Calculated properties

Crystal  Space group  Case  Method  Remark  Average electron effective mass [mₑ]
2H-WSe2  -  -  PBEsol  -  0.44
CSi3O8  P3m1  -  AM05  doubtful  0.69
Y2NBr3  Ibam, No. 72  at 3 GPa  PBEsol  -  0.96
tetragonal SrSnO3  I4/mcm, No. 140  -1.5% biaxial strain in the (100) plane  r²SCAN  -  0.30